DFT results

Compound & Symmetry & System & Theory & Remark & Result \\
\hline
fluorinated wurtzite ZnO(10-10), with 11.9 F per nm² & - & surface O atom (bonded to 4 Zn; 1.6 Å below the adsorbate-free surface's top heavy atom) beside intact adsorbed EtSH, coverage 0.75 per nm² & HSE06 ΔSCF on r2SCAN+rVV10 geometries & its lab check passed, but had no case like this; the surface is metastable, as it has a lower form; a bond of the surface opens & O 1s BE (vs. E$_{vac}$ of the adsorbate-free surface, one-point calibration to experiment) 537.32 eV; ΔBE(O 1s) vs. the substrate peak 0.07 eV \\
W & Im-3m & (12 5 5) face, unreconstructed, vicinal to (211) & DFT (PBEsol) & not checked against measurements & work function 4.30 eV \\
a-InGaO (In:Ga = 1:1) & - & O atom (bonded to 3 In and 1 Ga at 1.90 to 2.29 Å), defect-free, quenched sample 7 & LAK on r2SCAN geometries & such values missed their lab check; a learned potential made the glass & oxygen-17 quadrupolar coupling C_Q 1.91 MHz \\
clean (110) surface of InP & - & reaction WF6 → WF5* + F* (dissociative adsorption), 1.47 nm² cell & transition-state theory on HSE06-D3(BJ)//r2SCAN+rVV10 & r2SCAN+rVV10 missed its lab check on barriers & log k (base 10, s⁻¹) referenced to the adsorbed state, T = 300 °C 6.1; log k (base 10, s⁻¹) referenced to the adsorbed state, T = 400 °C 7.1 \\